| Formula | Symmetry | Case | Method | Remark | Result |
|---|---|---|---|---|---|
| AlEt3 adsorbed on Si(100)-(2×1), with one OH and one H on each dimer, and every OH on the same side of the row | - | coverage 0.85 × 10¹⁴ cm⁻², molecular state | r2SCAN+rVV10 | - | net Bader charge on the adsorbate 0.02 e; vacuum level shift on adsorption 0.59 eV |
| Co(0001) (clean surface) | - | ordered monolayer of the thiol C11H24S (R-SH → RS* + ½ H2, R = undecyl), 2-molecule cell, 5.44 molecules/nm² | optB88-vdW on rev-vdW-DF2 geometries | not checked against measurements | reaction energy per molecule (from the uncoated surface and the gas, negative if favourable) -2.91 eV |
| clean TiN(100) surface | - | C atom (in C5H9O2; bonded to 3 H and C; one of 3 alike) of reacted tBuCOOH (split into C5H9O2 (on Ti) and H (on Ti)), adsorbed at a surface density of 0.86 × 10¹⁴ per cm² | r2SCAN ΔSCF on r2SCAN+rVV10 geometries | not checked against measurements; other products may be lower | initial-state part of the C 1s shift (relative to C bonded to 3 H and C in gaseous tBuCOOH, after adding the adsorbate-free surface's work function) -0.68 eV |
| baddeleyite-type HfO₂ | - | aluminum substitutional on hafnium paired with an interstitial hydrogen atom, charge +1, spin 1/2, about C1 symmetry, nucleus: O with 3 Hf at 2.05 to 2.15 Å, 2.61 Å from the atom with the most spin | DD-PBE0 on HSE06 geometries | a lower, rearranged state exists | isotropic ¹⁷O hyperfine coupling a -12.0 MHz; axial ¹⁷O hyperfine coupling b (A∥ = a + 2b) -14.7 MHz; net spin on the atom (in its Voronoi cell) 0.086 electrons |
| Si dangling bond (backed by two Si and one O) with P in place of the Si near the interface of HfO2/SiO2 on Si(001) | - | d = 0.5 Å into Si, interface 4: lower Si(001)/SiO₂ | HSE06 | one site in one model; not checked against measurements | passivation reaction energy (negative if exothermic) exchanging atoms with black P and Si (Fermi level at mid-gap of Si) -0.43 eV |
| gas-phase reaction AlMe2(OSiH3) → AlMe2 + OSiH3 | - | - | PBE0-D3(BJ) | not checked against measurements | bond dissociation enthalpy at 298 K 544.9 kJ/mol; reaction entropy at 298 K and 1 bar 135 J/(mol K) |
| reaction cyclo[C(CH2CH3)CH2CH2CHCH]* → EtCpH* + H* on Rh(211) | - | EtCpH: 1-ethylcyclopentadiene | optB88-vdW//rev-vdW-DF2 | not checked against measurements | reaction energy (each species adsorbed separately) -0.45 eV |
| gaseous SiHBrI | - | name: bromoiodosilyl radical | ωB97X-D3(BJ) | - | Hirshfeld spin population on the Br atom 0.12; Hirshfeld spin population on the I atom 0.15 |
| freestanding Hf₀.₅Zr₀.₅O₂ membrane with (011) faces and 8 cation layers, derived from the polar oIII polymorph (Pca2_1) | - | polarized along c, alternating planes of hafnium and zirconium, F⁻ attached to the positive face and fluorine substituted for oxygen on the negative face, 1 of each per 37 Å² | one-shot HSE06 on r2SCAN+rVV10 orbitals and geometries | not checked against measurements | surface energy (mean of both faces, relative to the crystal and free HF and H2O at 0 K) 0.86 J/m²; energy relative to the bulk monoclinic (P21/c) phase and free HF and H2O at 0 K 316.6 meV per cation; energy of the crystal that it was cut from relative to the bulk monoclinic (P21/c) phase 66.1 meV per cation |
| bare (111) face of copper | - | tetrakis(dimethylamido)zirconium adsorbed on a full inhibitor layer of acetic acid (bound by AcOH → C2H3O2* + ½ H2; 6.7 per nm²), less one molecule per cell,, A = 1.48 nm² per cell | r2SCAN+rVV10 | - | shortest distance from the molecule's H to the surface's Cu 2.80 Å; height of the precursor's Zr above the undisturbed layer's top heavy atom 2.4 Å; net Bader charge of the adsorbed molecule 0.02 e |
| gas-phase reaction SnMe3F → SnMe2F + Me | - | - | ωB97M-V//PBE0-D3(BJ) | - | bond dissociation enthalpy at 298 K 293.2 kJ/mol; Gibbs energy of reaction at 298 K and 1 bar 244 kJ/mol; Gibbs energy of reaction at 500 K and 1 bar 210 kJ/mol; Gibbs energy of reaction at 700 K and 1 bar 176 kJ/mol |
| β-MoGe₂ | I4/mmm, #139 | r2SCAN-relaxed structure | r²SCAN | - | ballistic conductance per area (across the (001) plane) 0.136 ×10¹⁵ S/m²; ballistic conductance per area (across the (100) plane) 0.113 ×10¹⁵ S/m²; ballistic conductance per area (across the (110) plane) 0.114 ×10¹⁵ S/m²; ballistic conductance per area (across the (101) plane) 0.130 ×10¹⁵ S/m²; ballistic conductance per area (across the (111) plane) 0.124 ×10¹⁵ S/m² |
| BMe3 adsorbed on bare anatase TiO2(101) | - | coverage 0.86 × 10¹⁴ cm⁻², molecular state | RPBE-D3//r2SCAN+rVV10 | not checked against measurements | adsorption energy (negative if bound) -0.62 eV |
| beta-Si₃N₄ | P6₃/m, #176 | boron substitutional on silicon paired with an oxygen substitutional on nitrogen, charge 0, on the N site with 3 Si at 1.73 Å, atom: O with 2 Si at 1.65 Å, part of the defect | r2SCAN ΔSCF | such values missed their lab check | core-level O 1s binding-energy shift (relative to O on N's site at charge +1) -2.38 eV; initial-state part of the O 1s shift (relative to O on N's site at charge +1) -2.66 eV; final-state (screening) part of the O 1s shift (relative to O on N's site at charge +1) 0.28 eV |
| the aqueous cleavage of the Al-O bond of [Al(OH)3-OSi(OH)3]⁻ (a cluster model of a silicate of Al) by H2O2 (keeping its O-O bond) | - | 3 further explicit waters, etchant at 1 mol/L, a path on which the metal first binds the new group | PBE0-D3(BJ)/SMD//B3LYP-D4 | this method missed its lab check; in ωB97M-V/SMD it lies below a neighboring minimum, so is no barrier from that side; includes the metal's uptake of water; the metal may hold too few waters; forms with a further bridge, which can be much lower, were left out | Gibbs energy of the third transition state relative to the separated reactants (Al-O breaks, 25 °C) 50.3 kJ/mol |
| gas-phase dissociation Ti(C5Me5)⁻ → Ti + C5Me5⁻ | - | - | ωB97M-V//ωB97X-D3(BJ) | not checked against measurements; a ground state's spin is unsure | dissociation energy at 0 K 2.44 eV |
| polar orthorhombic (Pca21) HfO₂ with Cr on 6.25% of the cation sites and compensating vacancies on 1.56% of the O sites | - | fully relaxed, one Hf₃₀Cr₂O₆₃ special quasirandom structure (SQS), single-domain, x_1 along the long axis and x_3 along P, with P referenced to fluorite | HSE06 | not checked against measurements | elastic constant C11 338 GPa; elastic constant C22 404 GPa; elastic constant C33 386 GPa; elastic constant C23 128 GPa; elastic constant C13 93 GPa; elastic constant C12 133 GPa |
| one Se atom on free-standing monolayer h-BN with a divacancy | - | at the landing position | r2SCAN+rVV10 | bonds of the sheet break open | net spin moment 0.00 μB |
| quartz (SiO₂) | P3₂21, #154 | carbon substitutional on silicon, total magnetic moment 1 μB for q = +1 and 0 μB for q = 0 | HSE06 | such values missed their lab check | relaxation energy (charge 0, from the geometry of charge +1) 2.92 eV |
| Si(001)-(2×1)-Cl surface | - | neutral Sn atom on Si's site, A = 2.36 nm² per surface cell | ωB97M-V//r2SCAN+rVV10 | r2SCAN+rVV10 missed its lab check | segregation energy from the ninth atomic layer to the sixth atomic layer (negative if favourable) -0.01 eV |
| w-AlN:Sc with Sc at 41.7% of cation sites | - | (0001) growth plane, -3% biaxial strain, disorder represented by a single quasi-random Al₂₈Sc₂₀N₄₈ supercell | r²SCAN | not checked against measurements | static permittivity perpendicular to c (at fixed strain) 9.60; static permittivity along c (at fixed strain) 11.72 |
| H₂O* + F* → HF* + OH* step on the (0001) surface of Ru | - | - | rev-vdW-DF2 | not checked against measurements | reaction energy (each species adsorbed separately) 0.26 eV |
| gas-phase reaction InF2(OH) → InF(OH) + F | - | - | ωB97M-V//PBE0-D3(BJ) | not checked against measurements | bond dissociation enthalpy at 298 K 436.0 kJ/mol; Gibbs energy of reaction at 298 K and 1 bar 397 kJ/mol; Gibbs energy of reaction at 500 K and 1 bar 369 kJ/mol; Gibbs energy of reaction at 700 K and 1 bar 342 kJ/mol |
| ZrO₂:Ti (Pca2₁, Ti on 6.25% of cation sites) | - | ε = -1% (biaxial), (001) film, Zr₃₀Ti₂O₆₄ SQS supercell, uniform P reversal, oxygen moving across the cation planes via a Pbcm structure | HSE06 on r2SCAN+rVV10 geometries | not checked against measurements | switching barrier 143.8 meV per formula unit |
| amorphous InGaZnO₄ generated with a cooling rate of 3 K/ps | - | O atom (bonded to 1 In, 1 Ga and 1 Zn; 2.87 Å from the defect) at interstitial H (charge -1; as a hydroxyl; nearest metals Ga at 2.4 Å, In at 2.7 Å, Ga at 2.7 Å, In at 2.9 Å and Ga at 3.2 Å) | r²SCAN | such values missed their lab check; a learned potential made the glass; it may ionize in a larger cell; metals trap two of the electrons, and in HSE06 such forms are almost never as stable as charge +1 | quadrupole coupling C_Q of ¹⁷O 5.23 MHz; field-gradient asymmetry η 0.17 |
| Mg on Ga's site near the interface of amorphous Al2O3 on amorphous InGaZnO4 | - | 2.3 Å into the amorphous InGaZnO4 from interface 1 | TASK | one site in one model; shallow levels aren't counted; includes a wider rearrangement of the stack | stable charge with the Fermi level at the VBM of amorphous InGaZnO4 1 e; stable charge with the Fermi level at the CBM of amorphous InGaZnO4 -1 e |
| monoclinic Ga₂O₃ | - | bismuth substitutional on gallium, charge +2, on the Ga site with 6 O at 1.94 to 2.07 Å, atom: Ga with 6 O at 1.90 to 2.16 Å, 3.2 Å from the defect | r2SCAN ΔSCF | such values missed their lab check, which had only other elements | core-level Ga 2p binding-energy shift (relative to the same site in the perfect crystal) 0.87 eV; core-level Ga 2p binding-energy shift (relative to the mean over Ga's sites in the perfect crystal) 0.83 eV; initial-state part of the Ga 2p shift (relative to the same site in the perfect crystal) 0.90 eV; final-state (screening) part of the Ga 2p shift (relative to the same site in the perfect crystal) -0.03 eV |
| electron-induced dipolar dissociation (DD) of an isolated ZnH molecule into Zn⁺ and H⁻ | - | - | CCSD(T)//ωB97X-D3(BJ) | not checked against measurements | thermochemical threshold energy at 0 K 9.50 eV |
| amorphous In-Ga oxide (In:Ga = 1:2) | - | hydroxyl's O at interstitial H (charge -1; with two electrons trapped on metals) | HSE06 on r2SCAN geometries | such values missed their lab check; a learned potential made the glass; some sites may ionize in a larger cell; most sites include a lasting rearrangement of the glass; most sites are probably less stable than at charge +1 | size of the quadrupole coupling C_Q of ¹⁷O (mean over 8 sites) 5.94 MHz; size of the quadrupole coupling C_Q of ¹⁷O (lowest of 8 sites) 4.68 MHz; size of the quadrupole coupling C_Q of ¹⁷O (highest of 8 sites) 6.86 MHz; scatter (1σ) of the size of the quadrupole coupling C_Q of ¹⁷O (over 8 sites) 0.74 MHz |
| gas-phase reaction MoCl(OH)4 → Mo(OH)4 + Cl | - | - | a collision-limit estimate on ωB97M-V//PBE0-D3(BJ) | not checked against measurements | log10 of an upper bound on the high-pressure rate constant in s⁻¹ (200 °C) -16.6; log10 of an upper bound on the high-pressure rate constant in s⁻¹ (300 °C) -10.6; log10 of an upper bound on the high-pressure rate constant in s⁻¹ (400 °C) -6.5 |
| polar o-ZrO₂ co-doped on the cation sublattice with Ca (6.25%) and W (6.25%) | - | fully relaxed, one Zr₂₈Ca₂W₂O₆₄ special quasirandom structure (SQS), single-domain, x_1 along the long axis and x_3 along P, with P referenced to fluorite | HSE06 | not checked against measurements | piezoelectric constant d33 -2.2 pm/V; piezoelectric constant d31 -9.2 pm/V; piezoelectric constant d32 -2.5 pm/V; piezoelectric constant d15 -6.2 pm/V; piezoelectric constant d24 7.5 pm/V; piezoelectric constant d33,f of a clamped film (along c) -4.81 pm/V |
| SiO₂/Si(111) stack | - | interstitial H (charge -1; 6.0 Å into the amorphous SiO2 from the interface; nearest its centre are H at 0.0 Å, Si at 1.5 Å and O at 2.2 Å) in a stack | PBEsol on HSE06 geometries | atoms' shifts narrowly missed their lab check; one small model of the interface | initial-state Si 2p binding-energy shift caused by the defect (one atom 3.6 Å from the defect's centre, the higher in value of 2 sorts there) -0.42 eV; initial-state O 1s binding-energy shift caused by the defect (one atom 3.6 Å from the defect's centre) -0.50 eV; initial-state O 1s binding-energy shift caused by the defect (one atom 3.7 Å from the defect's centre) -0.44 eV |